Computed values

- monoclinic NaPSe₃ (010) [C2/m, no. 12], 7.7 Å film: PBEsol electron affinity 3.35 eV
- orthorhombic Ag₃PSe₄ (100) [Pmn2₁, no. 31], 7.8 Å film: PBEsol electron affinity 4.05 eV
- In2ZrF6 [C2/m], (010) surface, 3.9 Å film: BEEF-vdW electron affinity 3.23 eV
- monoclinic Ba₂Zn₂PAsO (010) [Cm, no. 8], 10.1 Å film: HSE06 electron affinity 2.48 eV
- hexagonal Ta₃TeI₇ [P6₃mc, no. 186], ultrathin sheet, 1 layer: r2SCAN+D3(BJ) (remark: doubtful) electron affinity 4.51 eV
- orthorhombic ordered PbSe₀.₅Te₀.₅ (110) [Pmn2₁, no. 31], 12.6 Å film: LDA electron affinity 4.26 eV
- tetragonal AgGa₂AsSe₂ (100) [I-4m2, no. 119], 8.0 Å film: HSE12 electron affinity 4.27 eV
- GaO [Immm], (010) surface, 9.9 Å film: SCAN+rVV10 electron affinity 3.21 eV
- hashemite (BaCrO₄), (100)-oriented surface, 9.0 Å film: r2SCAN electron affinity 2.98 eV
- AsP3, sheet: PBEsol (remark: doubtful) electron affinity 4.05 eV
- orthorhombic BaAg₂SiSe₂Te₂ (110) [Fmm2, no. 42], 3.6 Å film: rMS-RPBEl electron affinity 3.10 eV
- In3GaPAs3 [Cm], (010) surface, 10.5 Å film: PBEsol electron affinity 4.16 eV
- In₄S₂Se₃Te, neutral vacancy on the selenium sublattice (VSe) (site 2 of 3) in a sheet, 20-atom cell: r2SCAN+SOC (remark: doubtful) electron affinity 5.36 eV
- CsK2CdF5 [Immm], (100) surface, 8.7 Å film: HSE06 electron affinity 1.08 eV
- orthorhombic Ag₂HgGeSe₂Te₂ (110) [Fmm2, no. 42], 12.3 Å film: GAM (remark: doubtful: the cells may differ in a second way, such as a distortion that only some of them made, so their differences needn't come from the stated change) electron affinity 4.67 eV
- monoclinic Tl₂Se₅ (110) [C2/m, no. 12], 12.3 Å film: WC electron affinity 3.44 eV
- orthorhombic HgSe [Pnma, no. 62], ultrathin sheet, 1 layer: rVV10 electron affinity 4.39 eV
- trigonal ordered In₀.₅Ga₀.₅Se [P3m1, no. 156], ultrathin sheet, 3 layers: PBEsol+D3 (remark: doubtful) electron affinity 4.51 eV
- InSiTe₃, ultrathin sheet: r2SCAN electron affinity 4.39 eV
- La2NSeF [C2/m], (110) surface, 11.4 Å film: PBEsol electron affinity 2.65 eV
- orthorhombic K₂Ag₂GeS₄ (001) [Fddd, no. 70], 10.4 Å film: PBEsol electron affinity 2.90 eV
- orthorhombic InGaNSb (100) [Pmn2₁, no. 31], 11.5 Å film: r2SCAN electron affinity 4.30 eV
- Mg2CdZnSe4 [Cm], (010) surface, 10.4 Å film: HISS electron affinity 3.46 eV
- HfSnSSe₃, ultrathin sheet: HISS (remark: doubtful) electron affinity 5.29 eV
- TaMo3ReS10, sheet: PBEsol electron affinity 4.59 eV
- monoclinic MnSe₂O₅ (001) [C2/c, no. 15], 7.6 Å film: PBEsol electron affinity 3.34 eV
- monoclinic Pb₄CdTe₅ (100) [C2/m, no. 12], 3.9 Å film: vdW-DF electron affinity 4.18 eV
- Zn2AlNO2 [Cmc21], (100) surface, 4.7 Å film: TM electron affinity 3.35 eV
- Cs4KAu5 [P4/mmm], (110) surface, 11.7 Å film: WC electron affinity 1.75 eV
- orthorhombic Sr₂CdSb₂ (010) [Cmc2₁, no. 36], 8.8 Å film: PBEsol electron affinity 2.44 eV
- monoclinic LiCrBr₄ [P2/m, no. 10], ultrathin sheet, 3 layers: rVV10 electron affinity 5.41 eV
- tetragonal MgHg₄STe₄ (100) [I-4m2, no. 119], 6.8 Å film: HSE06 electron affinity 4.16 eV